Calculated properties

RuV2 [C2/m, monoclinic] by r2SCAN -> minimum V–Ru interatomic distance 2.53 angstrom, NN V–V separation 2.55 angstrom